copper at the (20-21)[1-210] symmetric tilt grain boundary in hcp ruthenium (substituting for Ru 1.2 Å from the boundary plane, one solute atom per 0.72 nm²) was studied in DFT-r2SCAN (remark: this method missed its lab check), where its segregation energy ΔE_seg from a bulk Ru substitutional site (negative if bound) equals -0.46 eV.